Calculated properties

compound & system & functional & remark & weight of the assigned motion in the band [%] \\
\hline
(101) surface of α-cristobalite SiO2 with 4.9 NH2 groups per nm² & band of the Si-N stretch of NH2 bonded to Hf and Si (mixed with the motion of the slab's own bonds; one mode per cell) at the reacting site after the step N-H* + Hf(NEtMe)4 → N-Hf(NEtMe)3* + HNEtMe, supercell cross-section 1.6 nm² & r²SCAN+rVV10 & one of several forms of this termination; the product may have lower forms; less sure, as it couples to atoms that were held & 64 \\